First-principles data

NiRu2IrAl4 (R-3m) by r2SCAN -> states at Fermi level with spin-orbit coupling 0.17 per eV per atom, cohesive energy with spin-orbit coupling 5.55 eV/atom
La2ScPt3Si4 (P-4m2) by r2SCAN -> states at Fermi level with spin-orbit coupling 0.40 per eV per atom, cohesive energy with spin-orbit coupling 5.71 eV/atom
HfZn3 (R-3m) by r2SCAN -> states at Fermi level with spin-orbit coupling 0.38 per eV per atom, cohesive energy with spin-orbit coupling 2.83 eV/atom
Pd8InTe2 (C2/m) by r2SCAN -> states at Fermi level with spin-orbit coupling 0.38 per eV per atom
FeRh2Ir8 (C2/m) by r2SCAN -> states at Fermi level with spin-orbit coupling 0.93 per eV per atom, cohesive energy with spin-orbit coupling 6.07 eV/atom
Li3NpHf2S6 (C2/m) by r2SCAN -> states at Fermi level with spin-orbit coupling 0.26 per eV per atom
Cu3MnTe2S2 (Cmm2) by r2SCAN -> states at Fermi level with spin-orbit coupling 0.37 per eV per atom
Ba2BiZnO6 (Fm-3m) by r2SCAN -> states at Fermi level with spin-orbit coupling 0.54 per eV per atom